DFT results

Q: What does phonons alone in r2SCAN, at 300 K give for Sc3As2Se (Pmmn, No. 59) (spin-orbit: if heavy)?
A: The intrinsic (phonon-limited) resistivity ρe-ph at room temperature (r²SCAN plus SOC correction, if any) is 22.42 μΩ-cm and the r2SCAN electron mean free path at room temperature, including any spin-orbit correction is 9.9 nm.

Task: estimate the phonons alone in r2SCAN, at 300 K result for ScMg8 (Cmcm) (spin-orbit: if heavy).
Answer: intrinsic (phonon-limited) resistivity ρe-ph at room temperature (r²SCAN plus SOC correction, if any) 16.51 μΩ-cm and r2SCAN electron mean free path at room temperature, including any spin-orbit correction 11.4 nm